DFT results

| Formula | System | Functional | Remark | Result |
|---|---|---|---|---|
| Ni-doped polar orthorhombic HfO2 (Pca2₁) with Ni on 6.25% of cation sites and charge-compensating vacancies on 3.12% of O sites | zero stress, single Hf30Ni2O62 SQS cell, homogeneous polarization switching with polar and spacer layers interchanged | DFT-r2SCAN | not checked against measurements; another path to the same state is lower | switching barrier Eb 86.0 meV per formula unit |
| one Cu atom on free-standing pristine monolayer 1T-HfSe2 | where it lands, in a periodic sheet of 48 atoms | r2SCAN+rVV10 | the spin state depends on the k-mesh | highest occupied eigenvalue aligned to the electrostatic vacuum potential on the atom's side -5.03 eV; lowest unoccupied level relative to vacuum on the atom side -4.89 eV |
| S substituting for Sc at the Σ3 (112)[1-10] symmetric tilt grain boundary in L12 Al3Sc | substituting for Sc 1.6 Å from the boundary plane, one solute atom per 1.64 nm² | DFT-r2SCAN | not checked against measurements; the solute relaxes over 1 Å off that site | solute segregation energy, referenced to a substitutional site in bulk Al3Sc (negative values favour segregation) -0.61 eV |
| amorphous In-Ga oxide (In:Ga = 3:1) | 18 Ga atoms, defect-free, quenched sample 4 | DFT-r2SCAN | not checked against measurements; a learned potential made the glass | average initial-state Ga 1s binding energy shift of the 10 atoms coordinated by 4 O, relative to the average over all Ga atoms 0.05 eV; average initial-state Ga 1s binding energy shift of the 7 atoms coordinated by 5 O, relative to the average over all Ga atoms -0.09 eV |